First-principles data

Within r2SCAN, orthorhombic La<sub>3</sub>Cu<sub>3</sub>Al (space group Cmcm) is found to have an unscreened free-carrier plasma energy ħω_p of 2.53 eV, a lowest bare plasma energy over all polarisations of 2.24 eV, a ħω of the lowest plasmon of 12.05 eV, a −ε<sub>1</sub>/ε<sub>2</sub> at 633 nm of 0.48, a fraction of incident sunlight absorbed by an opaque specimen of 35 % and a daylight transmission at 10 nm thickness of 27 %.

Within r2SCAN, tetragonal Cu<sub>3</sub>Ag<sub>5</sub> (space group P4mm) is found to have an unscreened free-carrier plasma energy ħω_p of 8.52 eV, a lowest bare plasma energy over all polarisations of 8.05 eV, a −ε<sub>1</sub>/ε<sub>2</sub> at 633 nm of 5.0, a fraction of incident sunlight absorbed by an opaque specimen of 15 %, a daylight transmission at 10 nm thickness of 54 % and an energy width ΔE of the hyperbolic window of 0.00 eV.

Y3Ag2Ga9 (space group Immm) was studied in r2SCAN, where its unscreened free-carrier plasma energy ħω_p equals 4.29 eV, its lowest bare plasma energy over all polarisations equals 3.85 eV, its ħω of the lowest plasmon equals 14.07 eV, its fraction of incident sunlight absorbed by an opaque specimen equals 38 %, its daylight transmission at 10 nm thickness equals 15 % and its energy width ΔE of the hyperbolic window equals 0.00 eV.

SrMgAu2 (space group Pnma) was studied in r2SCAN, where its unscreened free-carrier plasma energy ħω_p equals 3.65 eV, its lowest bare plasma energy over all polarisations equals 3.14 eV, its ħω of the lowest plasmon equals 8.29 eV, its −ε<sub>1</sub>/ε<sub>2</sub> at 633 nm equals 0.91, its fraction of incident sunlight absorbed by an opaque specimen equals 33 % and its daylight transmission at 10 nm thickness equals 40 %.